Computed values

Crystal & Symmetry & System & Theory & Remark & Result & lab value \\
\hline
SO₃ & #167 & - & DFT (r2SCAN) & - & mass density 4.322 g/cm3; average distance from each atom to its closest neighbor 1.671 Å; unit-cell parameter a 4.336 Å; lattice parameter c 11.33 Å; average distance from the S site to its 6 nearest neighbors 1.671 Å & SO3 (gamma, Pna21): density 2290 kg/m³ (263 K) \\
C₃H₃IN₂O₃ & #11 & P = 3 GPa & r2SCAN+D3(BJ) & - & distance from hydrogen to the furthest atom in its first coordination sphere 1.088 Å; ΔV/V -15.76 % & - \\
CuPS₃ & #2 & - & DFT (PBEsol) & - & atomic volume 21.4 Å3/atom & - \\
NiAs-type CrTe & #194 & - & RPA@PBEsol & doubtful: it includes the strain energy of another functional's geometry & heat of formation -0.13 eV per atom & - \\
Sc₄Pd₃In & #166 & - & DFT (r2SCAN) & - & unit-cell parameter a 4.754 Å; lattice parameter c 23.27 Å; mass density 6.714 g/cm3; average distance from each atom to its closest neighbor 2.821 Å & - \\
Mn₁₃Fe₃ & #38 & - & PBEsol+DMFT & - & max. long-lived d moment (PM state) 0.733 μB; maximum instantaneous local moment of a d shell 2.170 μB; mass enhancement factor 1.886 & - \\
C₆Br₄O₆Ru₂ & #12 & P = 2 GPa & HSE06+D3 & - & calculated E_gap 3.48 eV & - \\
Rb3MnO4 & I-42m & at 1 GPa & PBEsol+U & - & maximum local spin moment 1.916 μB & - \\
Co7Pd & P-6m2 & - & DFT (PBEsol) & - & heat of formation 0.04 eV per atom & - \\
AgMnS₂ & #194 & - & DFT (r2SCAN) & doubtful: it relaxed to a cell whose proportions differ from the given one's by over 8% & near-Fermi-level density of states (DOS, window half-width ≈ 0.2 eV) 0.417 states/eV per atom; spin polarisation near the Fermi level 100 %; maximum local spin moment 3.824 μB & - \\
YLu₅Ru₄Ni₂ & #139 & P = 3 GPa & DFT (PBEsol) & - & atomic volume 17.3 Å3/atom & - \\
Pt₅Zn₃ & #166 & - & DFT (r2SCAN) & doubtful & near-Fermi-level density of states (DOS, window half-width ≈ 0.2 eV) 0.414 states/eV per atom & - \\